DFT results

Sc3N2 [P-3m1] / HISS / density of states within about 0.4 eV of the Fermi level: 0.306 states/eV per atom
Al8C3N4 [R-3m], Sn substituting for Al (next to 1 C and 3 N), 1 in 24 / r2SCAN / lattice constant a: 3.229 Å / lattice constant c: 55.55 Å / mean distance from the doped site to its 4 nearest neighbours: 2.111 Å / change in volume per atom: 1.312 %
Cl4 I1 Rb5 [I4/mmm] / PBEsol / elastic constant C13: 4.50 GPa / elastic constant C33: 35.14 GPa / elastic constant C44: 4.31 GPa / Poisson's ratio (Hill average): 0.283 / longitudinal speed of sound in a polycrystal: 2.833 km/s / transverse speed of sound in a polycrystal: 1.557 km/s
Ga1 Ti1 Zn1 Zr1 [F222] / PET-MAD-S 1.6 (machine-learned potential) / volume: 16.9 Å³/atom